amorphous InGaZnO4, O atom (bonded to 2 In and 2 Zn; 3.66 Å from the defect) at interstitial H (charge +1; as a hydroxyl; nearest metals Zn at 2.4 Å, Zn at 2.5 Å, Zn at 2.6 Å, In at 2.7 Å and Zn at 2.9 Å) by HSE06 on r2SCAN geometries (remark: such values missed their lab check; a learned potential made the glass; includes a lasting rearrangement of the glass; the sign means little, as η is near 1) -> ¹⁷O quadrupolar coupling constant C_Q -3.38 MHz